Calculated properties

formula  space group  case  theory  remark  result
V-Cu-Al compound VCuAl  -  slab model of the (001) surface, roughly 8 angstroms thick  WC  -  workfunction 4.61 eV
Hf3MnIr2  P4/mmm  -  WC  -  DOS within ~0.4 eV of E_F 0.541 states/eV per atom
La9In3O2 (lanthanum indium oxide)  P-3m1  neutral V_La (13-fold site), 28-atom simulation cell  r2SCAN  -  mean outward relaxation of the nearest neighbours around the defect -0.004 angstrom; maximum host-atom displacement 0.371 angstrom
LaNiO3  R-3c  Ca substituting for La, 1 in 8  r2SCAN  -  DOS within ~0.4 eV of E_F 0.106 states/eV per atom; spin polarisation of the electronic states near the Fermi level 84.42 %; total spin moment m_s of the cell 7 Bohr magnetons; largest on-site spin moment 0.939 Bohr magnetons
Rb4MnBr6 (rubidium manganese bromide)  R-3c  neutral O_i, 44-atom simulation cell  PBEsol  -  calculated width of the largest electronic gap close to E_F 1.277 eV; calculated E_LUMO − E_HOMO 1.277 eV
(10-10) zeta′-Au5Sn surface  -  slab thickness = 8.8 Å  HISS  -  DOS within ~0.2 eV of E_F 0.228 states/eV per atom
InSbTe3  Pnma  freestanding sheet, 1-layer slab  HSE06+D3(BJ)  -  EA 3.98 eV
TlMnAsI6  P312  neutral I vacancy, 27-atom cell, from the pure elements  HSE06  -  defect formation energy 1.50 eV
ordered In0.375Ga0.125Al0.5As  Pm  neutral In_Al (site 2 of 4), 32-atom simulation cell  HSE06  -  calculated width of the largest electronic gap close to E_F 1.516 eV; calculated E_LUMO − E_HOMO 1.516 eV
ErOs2Si2 (erbium osmium silicide)  I4/mmm  (100) facet, slab thickness = 6.2 Å  PBEsol  -  surface energy σ 2.53 J/m²
NiBiAsO5  P-1  -  r²SCAN+rVV10  -  largest on-site spin moment 1.694 Bohr magnetons
alpha-Ge3N4  -  Re_Ge (site 2 of 2), sublattice concentration 1/12  HSE06  doubtful: two programs disagree under PBEsol  largest on-site spin moment 0.490 Bohr magnetons
GeLa2O9Zr2  C2/m  F_O (site 7 of 7), sublattice concentration 1/18  AM05  doubtful: it includes the strain energy of another functional's geometry  ΔE_sub 0.84 eV
Co6Ge4HfSi2  P312  Pb_Ge (site 1 of 3), sublattice concentration 1/12  HSE06  doubtful: it includes the strain energy of another functional's geometry  ΔE_sub 2.98 eV
Cu2GeS3  Imm2  Rh substituting for Ge, 1 in 5  SG4  -  DOS within ~0.4 eV of E_F 0.255 states/eV per atom
AgCd2AlS4 (silver cadmium aluminum sulfide)  I-42m  -  vdW-DF2  -  calculated band gap 1.24 eV
V3Cu  Pm-3n  neutral V-on-Cu antisite, 32-atom cell  r2SCAN  -  DOS within ~0.4 eV of E_F 1.085 states/eV per atom; spin polarisation of the electronic states near the Fermi level 11.40 %; total spin moment m_s of the cell 9.93 Bohr magnetons; largest on-site spin moment 0.508 Bohr magnetons
Cs2NaScH6 (cesium sodium scandium hydride)  -  slab model of the (110) surface, t ≈ 9 Å, outermost H atoms replaced with I  HSE06  -  calculated band gap 0.00 eV
LaPd4Ge2 (lanthanum palladium germanide)  P42/mnm  -  PET-OMat-S (machine-learned potential)  -  lowest optical phonon frequency at Γ (imaginary shown as negative) 66.18 1/cm
TaWMo2N4 (tantalum tungsten molybdenum nitride)  C2  -  mBEEF  -  DOS within ~0.4 eV of E_F 0.503 states/eV per atom
Ge3STe2  P1  -  PBEsol  -  lattice constant a 4.188 angstrom; b lattice parameter 7.073 angstrom; lattice constant c 10.65 angstrom
InGa3B2As6  Pm  Ge substituting for As (site 3 of 6), 1 in 12  r2SCAN  -  DOS within ~0.4 eV of E_F 0.142 states/eV per atom
ordered CdS0.75Te0.25  Cm  -  PET-OMAD-S+D3(BJ) (machine-learned potential)  -  shear modulus (VRH average) 11.35 GPa; Hill Young's modulus E_H 31.95 GPa; highest Γ-point phonon frequency of the simulation cell 292.2 1/cm; ν_H 0.408; v_L (polycrystal) 3.683 km/s; aggregate shear-wave velocity V_S 1.454 km/s
Ti-Mo compound TiMo7  P4/mmm  vanadium incorporated on the Mo sublattice (site 2 of 4), sublattice concentration 1/28  r²SCAN+SOC  -  ΔE_sub -0.12 eV